First-principles data

Q: What does hybrid DFT (HSE06) give for half-Heusler ZrPdPb?
A: The formation enthalpy is -0.7 eV/atom.

Task: estimate the rVV10 result for V5S2 (space group I4/mmm).
Answer: formation enthalpy -0.6 eV/atom